First-principles data

Ni2Co (No. 12) | PBEsol+SOC | net moment 0.96 μB/atom
ULi3O4 (No. 65) | DFT (PBEsol) | net moment 0.12 μB/atom
HoKSe2 (R-3m), on the lattice of HoTlSe2 | HISS | net moment 1.00 μB/atom
CoTi (No. 221), -3.6% [111] uniaxial strain, lateral dimensions fixed | r2SCAN meta-GGA (remark: doubtful) | net moment 0.45 μB/atom